Calculated properties

According to MACE-MPA-0 (machine-learned potential), Sn4Zn4Te3Se5 (Cm) (remark: doubtful: it includes the strain energy of another functional's geometry) has a relative energy taking the Cmm2 atomic ordering with 58% unlike-species pairs as zero of -12.28 meV per atom.